Computed values

Within DFT (r2SCAN), orthorhombic VWTiHf2N5 (Imm2) is found to have a DOS near E_F (about ±0.2 eV) of 0.442 states/eV per atom.

Within DFT (LDA), trigonal HfZrSnTe6 (P3m1) is found to have a DOS near E_F (about ±0.2 eV) of 0.302 states/eV per atom.